## Al3Ir (Pnma), Si on the Al site (site 1 of 2), 1 out of 24
PBEsol results
lattice parameter a: 7.027 Å
b-axis lattice constant: 7.633 Å
unit-cell edge length c: 4.704 Å
mean dopant-site bond length (CN = 3): 2.504 Å
relative variation of the volume per atom: -0.254 %

## (11-20) Al6Au3Co surface (P3m1), 6.3 Å slab
HSE06 results
remark: doubtful: it includes the strain energy of another functional's geometry
surface energy per unit area: 1.22 J m-2

## Pd2Ge (P31m), Sb on the Pd site (11-fold site), 1 out of 18
PET-OMAD-S (machine-learned potential) results
remark: doubtful: it relaxed to a cell whose proportions differ from the given one's by over 8%
substitution energy: 1.69 eV

## cubic yttrium oxide, Na on the Y site (site 1 of 2), 1 out of 16
PBEsol+SOC results
total spin moment m_s of the cell: 1.992 μ_B
highest spin moment of any atom: 0.129 μ_B
maximum absolute local orbital moment: 0.004 μ_B